We ran DFT-HSE06 on Ca2In (space group #63) (remark: doubtful: it includes the strain energy of another functional's geometry) and found that its formation energy is -0.3 eV/atom.

We ran DFT-HSE06 on C2H4N2NiO4 (space group P21/c) (remark: not the ground state; doubtful: it includes the strain energy of another functional's geometry) and found that its formation energy is -0.9 eV/atom.

When Ni5PdAl2 (space group #139) is calculated with DFT-HSE06 (remark: doubtful), the formation energy is -0.5 eV/atom.

We ran AM05 on Fe3AlSiGe (space group P4/mmm) (remark: doubtful: it includes the strain energy of another functional's geometry) and found that its formation energy is -0.4 eV/atom.

We ran MS-B86bl on ZrSe2 (space group #129) (remark: doubtful: it includes the strain energy of another functional's geometry) and found that its formation energy is -1.0 eV/atom.

When ScPt2Si2 (space group I4/mmm) is calculated with DFT-PBEsol, the formation energy is -1.0 eV/atom.

We ran DFT-PBEsol on Nb3Pt5 (space group #123) and found that its formation energy is -0.6 eV/atom.

We ran DFT (LDA) on C4H8N3O4P (space group #1) (remark: doubtful: it includes the strain energy of another functional's geometry) and found that its formation energy is -0.9 eV/atom.